Calculated properties

According to r2SCAN meta-GGA, Ti2Tl3 (Fdd2) has a density of 10.95 g/cm³, a mean distance to the nearest neighbour of 2.919 Å, a lattice constant a of 10.78 Å, a lattice constant b of 14.43 Å, a lattice constant c of 5.529 Å and a mean distance from the Tl site to its 12 nearest neighbours of 3.145 Å. According to r2SCAN meta-GGA, Sn₃Pd₄Hf (R-3m, rhombohedral) has a density of 10.73 g/cm³, a mean distance to the nearest neighbour of 2.774 Å, a lattice constant a of 4.590 Å, a lattice constant c of 24.44 Å and a mean distance from the Sn site to its first shell of neighbours of 3.059 Å. According to r2SCAN meta-GGA, Hf₂MgO₅ (Cmcm, orthorhombic) has a density of 7.315 g/cm³, a mean distance to the nearest neighbour of 2.008 Å, a lattice constant a of 3.939 Å, a lattice constant b of 10.26 Å, a lattice constant c of 10.36 Å and a mean distance from the Hf site to its 5 nearest neighbours of 2.052 Å. At the r2SCAN meta-GGA level, ScAl6GaAs8 (P3m1) shows a density of 3.865 g/cm³, a mean distance to the nearest neighbour of 2.470 Å, a lattice constant a of 4.028 Å, a lattice constant c of 26.79 Å and a mean distance from the As site to its 4 nearest neighbours of 2.483 Å. At the r2SCAN meta-GGA level, Ag₅ZrSc₄ (P4/mmm, tetragonal) shows a density of 6.744 g/cm³, a mean distance to the nearest neighbour of 2.950 Å, a lattice constant a of 3.401 Å, a lattice constant c of 17.25 Å and a mean distance from the Ag site to its 8 nearest neighbours of 2.960 Å. Experiment gives ScB12 (Fm-3m) a density of 2.836 g/cm³ (cubic, X-ray density). According to DFT (PBEsol), ScB12 (Fm-3m) has a density of 2.893 g/cm³. According to DFT (PBEsol), HgNi₂Co (P4/mmm, tetragonal) has a density of 12.24 g/cm³, a mean distance to the nearest neighbour of 2.496 Å, a lattice constant a of 2.748 Å, a lattice constant c of 6.768 Å and a mean distance from the Hg site to its 12 nearest neighbours of 2.754 Å. At the r2SCAN meta-GGA level, PbCuF₆ (P-3, trigonal) shows a density of 5.707 g/cm³, a mean distance to the nearest neighbour of 1.996 Å, a lattice constant a of 5.110 Å and a lattice constant c of 14.85 Å. At the r2SCAN meta-GGA level, RhMo₃ (Pm-3n, cubic) shows a density of 10.63 g/cm³, a mean distance to the nearest neighbour of 2.554 Å, a lattice constant a of 4.961 Å and a mean distance from the Rh site to its 12 nearest neighbours of 2.773 Å. At the r2SCAN meta-GGA level, ordered Hf₁.₅Ti₀.₅BiAs (P-6m2, hexagonal) shows a density of 10.96 g/cm³, a mean distance to the nearest neighbour of 2.713 Å, a lattice constant a of 3.904 Å and a lattice constant c of 26.43 Å. According to r2SCAN meta-GGA, Bi₂PbGa (Fm-3m, cubic) has a density of 10.02 g/cm³, a mean distance to the nearest neighbour of 3.344 Å, a lattice constant a of 7.723 Å and a mean distance from the Pb site to its 8 nearest neighbours of 3.344 Å. According to r2SCAN meta-GGA, W₂Cd₃N₆ (I4/mmm, tetragonal) has a density of 8.992 g/cm³, a mean distance to the nearest neighbour of 2.008 Å, a lattice constant a of 3.918 Å, a lattice constant c of 18.98 Å and a mean distance from the Cd site to its first shell of neighbours of 2.482 Å. At the DFT (PBEsol) level, In₂Sr (P6/mmm, hexagonal) shows a density of 6.093 g/cm³, a mean distance to the nearest neighbour of 3.105 Å, a lattice constant a of 5.027 Å, a lattice constant c of 3.951 Å and a mean distance from the In site to its 3 nearest neighbours of 2.902 Å. Measurements on NaSbSe2 (β, NaCl type, high-temperature modification, Fm-3m) find a density of 4.73 g/cm³ (X-ray density). At the DFT (PBEsol) level, NaSbSe2 (C2/c) shows a density of 4.905 g/cm³, a mean distance to the nearest neighbour of 2.717 Å, a lattice constant a of 8.213 Å, a lattice constant b of 8.354 Å, a lattice constant c of 7.132 Å and a β of the conventional cell of 123.1 °. At the HSE06 hybrid DFT level, Be₂Hg₂MgTe₅ (Imm2, orthorhombic) shows a density of 6.098 g/cm³, a mean distance to the nearest neighbour of 2.647 Å, a lattice constant a of 4.301 Å, a lattice constant b of 4.316 Å, a lattice constant c of 31.73 Å and a mean distance from the Be site to its 4 nearest neighbours of 2.519 Å. At the DFT (PBEsol) level, CdMg₃KP₃ (Pmm2, orthorhombic) shows a density of 2.814 g/cm³, a mean distance to the nearest neighbour of 2.698 Å, a lattice constant a of 4.302 Å, a lattice constant b of 4.336 Å, a lattice constant c of 10.04 Å and a mean distance from the K site to its 20 nearest neighbours of 3.934 Å. At the DFT (PBEsol) level, Ni₅Cd (Cmmm, orthorhombic) shows a density of 9.596 g/cm³, a mean distance to the nearest neighbour of 2.459 Å, a lattice constant a of 3.619 Å, a lattice constant b of 10.77 Å, a lattice constant c of 3.605 Å and a mean distance from the Cd site to its 12 nearest neighbours of 2.594 Å. At the r2SCAN meta-GGA level, AlGa3Sb2As2 (R3m) shows a density of 5.056 g/cm³, a mean distance to the nearest neighbour of 2.511 Å, a lattice constant a of 4.179 Å, a lattice constant c of 41.02 Å and a mean distance from the Sb site to its 4 nearest neighbours of 2.614 Å. According to r²SCAN+rVV10, manganic chloride (R-3, rhombohedral) has a density of 2.961 g/cm³, a mean distance to the nearest neighbour of 2.376 Å, a lattice constant a of 6.069 Å, a lattice constant c of 17.01 Å and a mean distance from the Mn site to its 6 nearest neighbours of 2.377 Å. According to DFT (PBEsol), AuSbSn (R-3m, rhombohedral) has a density of 9.449 g/cm³, a mean distance to the nearest neighbour of 2.819 Å, a lattice constant a of 4.474 Å, a lattice constant c of 26.61 Å and a mean distance from the Au site to its 8 nearest neighbours of 2.941 Å. According to DFT (PBEsol), Fe₈Ru (I4/mmm, tetragonal) (remark: doubtful) has a density of 9.561 g/cm³, a mean distance to the nearest neighbour of 2.419 Å, a lattice constant a of 7.371 Å, a lattice constant c of 3.502 Å and a mean distance from the Fe site to its 12 nearest neighbours of 2.461 Å. In experiments on UPt2Ge2 (P4/nmm), a = 4.33, c = 9.752 Å (CaBe2Ge2 type). According to DFT (PBEsol), UPt2Ge2 (P4/nmm) has a density of 14.23 g/cm³, a mean distance to the nearest neighbour of 2.599 Å, a lattice constant a of 4.255 Å, a lattice constant c of 9.970 Å and a mean distance from the Pt site to its first shell of neighbours of 2.480 Å. According to r2SCAN meta-GGA, Zn₂MnCaBaAs₂O₂ (I4mm, tetragonal) has a density of 5.576 g/cm³, a mean distance to the nearest neighbour of 2.413 Å, a lattice constant a of 4.135 Å, a lattice constant c of 18.98 Å and a mean distance from the Ca site to its 4 nearest neighbours of 2.485 Å. At the DFT (PBEsol) level, ZnCu₂Sc (Fm-3m, cubic) shows a density of 6.952 g/cm³, a mean distance to the nearest neighbour of 2.641 Å, a lattice constant a of 6.099 Å and a mean distance from the Cu site to its 8 nearest neighbours of 2.641 Å. According to HSE06 hybrid DFT, Mg₅ZnSe₄Te₂ (P3m1, trigonal) has a density of 3.748 g/cm³, a mean distance to the nearest neighbour of 2.595 Å, a lattice constant a of 4.292 Å, a lattice constant c of 21.05 Å and a mean distance from the Zn site to its 3 nearest neighbours of 2.576 Å. At the DFT (PBEsol) level, AuNb (Pnma, orthorhombic) shows a density of 13.90 g/cm³, a mean distance to the nearest neighbour of 2.724 Å, a lattice constant a of 10.88 Å, a lattice constant b of 4.522 Å, a lattice constant c of 5.631 Å and a mean distance from the Au site to its first shell of neighbours of 2.921 Å. According to HSE06 hybrid DFT, BiHgBaK (F-43m, cubic) has a density of 6.458 g/cm³, a mean distance to the nearest neighbour of 3.658 Å, a lattice constant a of 8.447 Å and a mean distance from the K site to its 8 nearest neighbours of 3.658 Å. At the r2SCAN meta-GGA level, ordered LuTe₀.₅S₀.₅ (R3m, rhombohedral) shows a density of 9.198 g/cm³, a mean distance to the nearest neighbour of 2.755 Å, a lattice constant a of 3.913 Å, a lattice constant c of 20.81 Å and a shortest distance from Lu to another atom of 2.640 Å. According to r²SCAN+D3(BJ), ordered WS₁.₅Te₀.₂₅Se₀.₂₅ (P1, triclinic) has a density of 8.123 g/cm³, a mean distance to the nearest neighbour of 2.438 Å, a lattice constant a of 6.444 Å, a lattice constant b of 6.444 Å, a lattice constant c of 6.693 Å and a mean distance from the W site to its 6 nearest neighbours of 2.461 Å. At the DFT (PBEsol) level, ordered CdS₀.₄Se₀.₄Te₀.₂ (P1, triclinic) (58% unlike-species pairs, Cm ordering) shows a density of 6.816 g/cm³ and a mean distance to the nearest neighbour of 2.698 Å. According to DFT (PBEsol), Ta3Fe5 (Cmmm) has a density of 13.24 g/cm³, a mean distance to the nearest neighbour of 2.500 Å, a lattice constant a of 6.264 Å, a lattice constant b of 8.037 Å, a lattice constant c of 4.096 Å and a mean distance from the Fe site to its 12 nearest neighbours of 2.663 Å. At the r²SCAN+rVV10 level, Hf₂ZrSe₄Te₂ (P3m1, trigonal) shows a density of 6.919 g/cm³, a mean distance to the nearest neighbour of 2.722 Å, a lattice constant a of 3.827 Å, a lattice constant c of 19.29 Å and a mean distance from the Hf site to its 6 nearest neighbours of 2.726 Å.